Simulation summary

Compound	Functional	Remark	Common logarithm of the equilibrium binding constant at 25 °C
aqueous equilibrium [LaF5]²⁻ + F⁻ ⇌ [LaF6]³⁻	r²SCAN-D4/SMD//B3LYP-D4 with no outer waters	the same calculation in ωB97M-V/SMD missed its lab check; the method's mean absolute error on like measurements is 8.8 log units	5.5